Computed values

With HSE06, we obtain for Mg2AsP3 (C2) a formation energy of -0.4 eV/atom. With r2SCAN, we obtain for Ag1 Hf2 Pd3 (#99) a mean atomic volume of 17 Å^3/atom.